| Crystal | System | Functional | Remark | Initial-state Zn 1s binding-energy shift (relative to its element's mean in the defect-free film) [eV] | Initial-state Zn 1s binding-energy shift (relative to the same atom without the defect) [eV] |
|---|---|---|---|---|---|
| InGaZnO<sub>4</sub> (amorphous, quench rate = 270 K/ps) | Zn atom (bonded to 4 O; 3.59 Å from the defect) at an O vacancy (charge +2; the missing O was bonded to 3 In; nearest metals In at 2.3 Å, In at 2.5 Å, In at 2.7 Å, In at 3.2 Å and Ga at 3.5 Å) | r²SCAN | not checked against measurements; a learned potential made the glass; without the cell's charged background, about 0.2 eV higher per unit of positive charge; with the core hole its sign may differ | -0.56 | 0.06 |